Task: estimate the r2SCAN+rVV10 result for Hf(NEt2)4 adsorbed on bare Cu(111) (molecular adsorbate, areal density 0.67 nm⁻²).
Answer: shortest interfacial H-Cu bond, adsorbate H to substrate Cu 2.00 Å, largest-magnitude change in C-H bond length on adsorption (signed) 0.030 Å, largest-magnitude change in Hf-N bond length on adsorption (signed) 0.023 Å and largest-magnitude change in C-N bond length on adsorption (signed) -0.017 Å